the reaction SiH4* → SiH3* + H* on Rh(111) precovered with 1.3 acac per nm², 1.57 nm² cell, acac: acetylacetonate by harmonic transition-state theory on optB88-vdW//rev-vdW-DF2 (remark: the same calculation in rev-vdW-DF2 missed its lab check on clean surfaces' barriers; it may split as it lands; the path may rise further; only an estimate, as no saddle converged; further bonds break past the saddle) => log10 of the forward rate constant in s⁻¹ (200 °C) 12.3, log10 of the forward rate constant in s⁻¹ (300 °C) 12.3, log10 of the forward rate constant in s⁻¹ (400 °C) 12.3
H loss from C6H6* to give H* and cyclic CCHCHCHCHCH* on Ir(111) by harmonic transition-state theory on r2SCAN+rVV10//rev-vdW-DF2 (remark: the same calculation in rev-vdW-DF2 missed its lab check on barriers) => log10 of the forward rate constant in s⁻¹ (200 °C) 2.6, log10 of the forward rate constant in s⁻¹ (300 °C) 4.6, log10 of the forward rate constant in s⁻¹ (400 °C) 5.9, log10 of the backward rate constant in s⁻¹ (300 °C, per site at unit coverages) 7.1, log10 of the reaction probability per collision from the gas (300 °C) 0.0
the reaction SiClI3* → SiClI2* + I* on Ni/Si-terminated NiSi(111) by harmonic transition-state theory on RPBE//rev-vdW-DF2 (remark: the saddle is mainly another motion than the bond's breaking; the reactant is unbound in this method, so this means little) => log10 of the forward rate constant in s⁻¹ (200 °C) 10.3, log10 of the forward rate constant in s⁻¹ (300 °C) 10.8, log10 of the forward rate constant in s⁻¹ (400 °C) 11.2
the reaction Al(CH3)3F* → Al(CH3)3* + F* on Ru(0001) by harmonic transition-state theory on rev-vdW-DF2 (remark: this method missed its lab check on barriers; a bond is so stretched that an adsorbate may be little more than its pieces; a pose with a barely broken bond is lower; only an estimate, as no saddle converged) => log10 of the forward rate constant in s⁻¹ (200 °C) -2.0, log10 of the forward rate constant in s⁻¹ (300 °C) 0.8, log10 of the forward rate constant in s⁻¹ (400 °C) 2.8
reaction Pt(MeCp)* + H* → Pt* + MeCpH* on Si-terminated PtSi(011) (axes b < a < c), MeCpH: 1-methylcyclopentadiene by harmonic transition-state theory on r2SCAN+rVV10//rev-vdW-DF2 (remark: the same calculation in rev-vdW-DF2 missed its lab check on barriers; the saddle is only one stage's, and another may be higher; DFT didn't follow the whole path; the saddle is mainly another motion than the bond's breaking) => log10 of the forward rate constant in s⁻¹ (200 °C, per site at unit coverages) -10.6, log10 of the forward rate constant in s⁻¹ (300 °C, per site at unit coverages) -6.9, log10 of the forward rate constant in s⁻¹ (400 °C, per site at unit coverages) -4.2, log10 of the backward rate constant in s⁻¹ (300 °C, per site at unit coverages) -2.7
the reaction Al(CH3)2* → Al(CH3)* + CH3* on Mo(110) by harmonic transition-state theory on rev-vdW-DF2 (remark: this method missed its lab check on barriers; no saddle, as the path falls straight to the products) => log10 of the forward rate constant in s⁻¹ (200 °C) 13.0, log10 of the forward rate constant in s⁻¹ (300 °C) 12.9, log10 of the forward rate constant in s⁻¹ (400 °C) 12.8, log10 of the backward rate constant in s⁻¹ (300 °C, per site at unit coverages) 6.8
elementary step *SiClF → *SiCl + *F on the Si/Ti-terminated (131) facet of TiSi2 (C54 structure, a < b < c) by harmonic transition-state theory on r2SCAN+rVV10//rev-vdW-DF2 (remark: the same calculation in rev-vdW-DF2 missed its lab check on barriers) => log10 of the forward rate constant in s⁻¹ (200 °C) 10.5, log10 of the forward rate constant in s⁻¹ (300 °C) 10.9, log10 of the forward rate constant in s⁻¹ (400 °C) 11.2, log10 of the backward rate constant in s⁻¹ (300 °C, per site at unit coverages) 8.3
reaction TiCpCl2* + AlH(CH3)2Cl* → Ti(CH3)CpCl2* + AlH(CH3)Cl* on Al-terminated Al3Ti(110) by harmonic transition-state theory on r2SCAN+rVV10//rev-vdW-DF2 (remark: the same calculation in rev-vdW-DF2 missed its lab check on barriers; may include the slab's own magnetism; a much lower path may exist) => log10 of the forward rate constant in s⁻¹ (200 °C, per site at unit coverages) -11.0, log10 of the forward rate constant in s⁻¹ (300 °C, per site at unit coverages) -6.8, log10 of the forward rate constant in s⁻¹ (400 °C, per site at unit coverages) -3.9, log10 of the backward rate constant in s⁻¹ (300 °C, per site at unit coverages) 0.3